According to r2SCAN+SOC, a Ti-for-Hf substitution in Ca3HfPd4 in P4/mmm (1 in 4) has a density of states within about 0.4 eV of the Fermi energy of 0.498 states/eV per atom.
According to vdW-DF-C09, an In-for-Pb substitution (site 2 of 2) in LiIrPb2O6 in R3 (1 in 8) (remark: doubtful: it includes the strain energy of another functional's geometry) has a substitutional energy of -0.5 eV.
At the HSE06+D3(BJ) level, ordered SbGaS0.5Se2.5 in Cm shows a calculated E_gap of 0.7 eV.
According to r2SCAN+D3(BJ), Ag2TeCl6 in R-3 has a volume per atom of 25 Å³/atom.
At the AM05 level, a Bi-for-Sb substitution (site 5 of 7) in In4Al3Sb7 in Cm (1 in 21) (remark: doubtful: it includes the strain energy of another functional's geometry) shows a substitutional energy of 0.4 eV.
According to WC, a neutral Ag interstitial in LiCa2AgCl6 in R3 (30-atom cell) (remark: doubtful) has a total spin moment per cell of 0.004 Bohr magnetons and a largest local magnetic moment (spin contribution) of 0.001 Bohr magnetons.
At the r2SCAN+rVV10 level, a (1 1 0)-oriented surface of half-Heusler NaCdAs (4.6 Å film) shows an ionization energy of 3.5 eV.
According to GGA-PBEsol, neutral antisite Cr on the Pd sublattice (site 4 of 5) in CrPd14Te in P4/mmm (32-atom cell) has a density of states within about 0.4 eV of the Fermi energy of 1.150 states/eV per atom, a spin polarization around the Fermi energy of 23.32 %, a total spin moment per cell of 8.835 Bohr magnetons and a largest local magnetic moment (spin contribution) of 2.923 Bohr magnetons.
According to r2SCAN0, a S-for-O substitution (site 2 of 4) in SrBi2O4 in C2/m (12.5% S) has a calculated largest spacing between adjacent energy levels near the Fermi level of 4.207 eV and a calculated energy separation between the highest filled and lowest empty states of 4.207 eV.
According to r²SCAN, ordered In0.375Ga0.125Al0.5Sb0.375As0.625 in Pm has a formation energy from the elements of -0.4 eV per atom.
According to vdW-DF-cx, HfPtZn in Cmcm has a density of states within about 0.2 eV of the Fermi energy of 0.414 states/eV per atom.
At the r²SCAN level, Rh2O3(II)-type Fe2O3 shows a formation energy from the elements of -1.5 eV per atom. In experiments on Fe2O3 (α, R-3c), the formation enthalpy is -824.2 kJ/mol (298 K).
At the GGA-PBEsol level, the (100) surface of SmAuBi2 in P4/nmm (4.6 Å film) shows a mean distance to the closest neighbouring atom of 2.881 angstrom, a separation of the film's two opposite outermost atomic planes of 3.538 angstrom and a minimum distance between any two atoms of 2.801 angstrom.
According to r2SCAN0, a neutral Al interstitial in ordered Sr0.5Ca0.5Al2O4 in Imm2 (42-atom cell) has a calculated largest spacing between adjacent energy levels near the Fermi level of 2.927 eV, a calculated energy separation between the highest filled and lowest empty states of 2.738 eV, a total spin moment per cell of 1 Bohr magnetons and a largest local magnetic moment (spin contribution) of 0.071 Bohr magnetons.
At the r²SCAN level, a (1 1 0)-oriented surface of NiBi2 in Pa-3 (6.9 Å film) shows a mean distance to the closest neighbouring atom of 2.715 angstrom, a separation of the film's two opposite outermost atomic planes of 4.786 angstrom and a minimum distance between any two atoms of 2.594 angstrom.
According to GGA-PBEsol, V5W4Ru in P4/mmm has a lowest zone-centre optic mode frequency (negative when imaginary) of 51.60 cm-1.